DFT results

SrSc₂ZrO₆ in No. 155 by DFT (PBEsol) -> electron effective mass 0.69 electron masses